With HSE, we obtain for zircon-type uranous silicate a high-frequency dielectric constant of 3.81, a refractive index of 1.95, an optical birefringence of 0.004, a below-bandgap Fresnel reflectance of 0.104 and an electronic polarizability α_e of 8.87 Å³ per formula unit. Measurements on it find a refractive index of 1.83 (coffinite, at 589 nm, average index, synthetic).